Calculated properties

Within ωB97X-D3(BJ), gaseous AlCl2(OH2)⁻ (singlet, in loosely held pieces, anion of: aquadichloroaluminium) is found to have a minimum interatomic separation between Al and Cl of 2.288 Å and an Al–O distance of 4.379 Å.
Within ωB97X-D3(BJ), gaseous AlCl3(C2H4)⁺ (doublet, in loosely held pieces, cation of: trichloro(ethylene)aluminium) (remark: DFT may falsely share the charge between the ion's pieces) is found to have a minimum interatomic separation between Al and Cl of 2.028 Å and a minimum interatomic separation between Al and C of 3.631 Å.
Within ωB97X-D3(BJ), gaseous AlCl2(OEt) (name: dichloro(ethoxo)aluminium) is found to have a shortest centre–ligand Al–Cl bond distance of 2.070 Å, a maximum centre-to-ligand Al–Cl distance of 2.080 Å, an Al–O distance of 1.670 Å, a Cl–Al–Cl interatomic angle of 120 degrees and a Cl-Al-O bond angle of 120 degrees.
Within ωB97X-D3(BJ), gaseous AlCl2(NiPr2)⁻ (doublet, anion of: dichloro(diisopropylamido)aluminium) is found to have a shortest centre–ligand Al–Cl bond distance of 2.212 Å, a maximum centre-to-ligand Al–Cl distance of 2.224 Å, an Al–N distance of 1.835 Å, a Cl–Al–Cl interatomic angle of 107 degrees, a smallest Cl–Al–N valence angle of 108 degrees and a largest ∠Cl–Al–N of 111 degrees.
gaseous AlCl3(PMe3)⁻ (doublet, in loosely held pieces, anion of: trichloro(trimethylphosphine)aluminium) was studied in ωB97X-D3(BJ) (remark: the ion is at best metastable), where its minimum interatomic separation between Al and Cl equals 2.187 Å and its Al–P distance equals 5.313 Å.